First-principles data

crystal  space group  method  result
VPtAl<sub>2</sub>  P4/mmm  HISS  elastic constant C44 109.8 GPa
MgZrAg  P6<sub>3</sub>/mmc  PET-MAD-S 1.6 (machine-learned potential)  elastic constant C44 24.73 GPa; Poisson's ratio (Hill average) 0.310; longitudinal speed of sound in a polycrystal 4.411 km/s; transverse speed of sound in a polycrystal 2.315 km/s; elastic Debye temperature 286.1 K
K<sub>5</sub>H<sub>4</sub>F  R-3m  SevenNet-0 (machine-learned potential)  elastic constant C44 11.23 GPa; Poisson's ratio (Hill average) 0.287; longitudinal speed of sound in a polycrystal 4.649 km/s; transverse speed of sound in a polycrystal 2.542 km/s; elastic Debye temperature 299.9 K
CaPtTe  I4<sub>1</sub>md  PET-OMat-S (machine-learned potential)  elastic constant C44 7.43 GPa; Poisson's ratio (Hill average) 0.400; longitudinal speed of sound in a polycrystal 3.211 km/s; transverse speed of sound in a polycrystal 1.310 km/s; elastic Debye temperature 150.1 K
MAX-phase Mn<sub>2</sub>GaC  -  PET-OMat-S (machine-learned potential)  elastic constant C44 98.02 GPa; Poisson's ratio (Hill average) 0.258; longitudinal speed of sound in a polycrystal 6.223 km/s; transverse speed of sound in a polycrystal 3.555 km/s; elastic Debye temperature 526.4 K
MoRh2  P63/mmc  SevenNet-0 (machine-learned potential)  elastic constant C44 23.80 GPa; Poisson's ratio (Hill average) 0.418; longitudinal speed of sound in a polycrystal 5.268 km/s; transverse speed of sound in a polycrystal 1.982 km/s; elastic Debye temperature 272.3 K
ordered Mg<sub>0.5</sub>Cd<sub>0.5</sub>SiSb<sub>2</sub>  I-4  Hartree-Fock  elastic constant C44 43.55 GPa; highest zone-centre vibration of the computed cell 374.0 cm⁻¹; Poisson's ratio (Hill average) 0.239; longitudinal speed of sound in a polycrystal 4.646 km/s; transverse speed of sound in a polycrystal 2.721 km/s; elastic Debye temperature 284.1 K
BaAuZn<sub>2</sub>  R3m  PET-OMAD-S (machine-learned potential)  elastic constant C44 9.41 GPa; Poisson's ratio (Hill average) 0.347; longitudinal speed of sound in a polycrystal 2.968 km/s; transverse speed of sound in a polycrystal 1.436 km/s; elastic Debye temperature 166.1 K